A two-dimensional structure of trigonal BSe [P-3m1] (layer count 3) was studied in rVV10, where its effective mass of electrons equals 0.33 mₑ.

Cs4Pb2Cl4IBr3 [Amm2] was studied in LAK, where its effective mass of electrons equals 0.36 mₑ.

orthorhombic PbN3Br [Pnma] was studied in r2SCAN+rVV10, where its effective mass of electrons equals 0.58 mₑ.

Within r2SCAN, SrCa2Te3 [Immm] (remark: doubtful) is found to have an effective mass of electrons of 0.36 mₑ.

orthorhombic Li3NbO4 [Pmn2_1] was studied in HSE06 (remark: doubtful), where its effective mass of electrons equals 1.88 mₑ.

Within LDA, a two-dimensional structure of monoclinic Bi2Sb2S3Te3 [Pm] (1-layer-thick film) is found to have an effective mass of electrons of 0.14 mₑ.

orthorhombic Y2SSe2 [Immm] was studied in GLLB-SC, where its effective mass of electrons equals 0.47 mₑ.

monoclinic CaMgNi3O8 [Cm] was studied in r2SCAN, where its effective mass of electrons equals 1.80 mₑ.

Within rVV10, a two-dimensional structure of rhombohedral InS [R-3m] (1-layer-thick film) is found to have an effective mass of electrons of 0.23 mₑ.

Within PBEsol, rhombohedral Rb3KZnP2 [R3m] is found to have an effective mass of electrons of 0.26 mₑ.

trigonal CaBi2O6 [P-31m] was studied in SCAN, where its effective mass of electrons equals 0.35 mₑ.

tetragonal MgGeN2 [I-42d] was studied in r2SCAN, where its effective mass of electrons equals 0.25 mₑ.

Within HSE06+D3, a sheet of β-As2Te3 [R-3m] (1 layer) is found to have an effective mass of electrons of 0.08 mₑ.

orthorhombic CdHg2Se3 [Cmc2_1] was studied in HSE06, where its effective mass of electrons equals 0.04 mₑ.

Within r2SCAN+rVV10, MnTiF6 [Fm-3m] (remark: doubtful) is found to have an effective mass of electrons of 3.41 mₑ.

ScSbO4 [P21/c] was studied in SCAN+rVV10, where its effective mass of electrons equals 0.47 mₑ.